Formula & Case & Theory & Remark & Intramolecular Si–H bond length of the adsorbed species [Å] \\
\hline
SiH$_{4}$ on MnP-type RhSi(011) (axes b < a < c), Si termination, precovered with 12.6 Si per nm² & supercell area of 1.58 nm² & rev-vdW-DF2 & the search may have missed a lower arrangement of the layer & 1.49 \\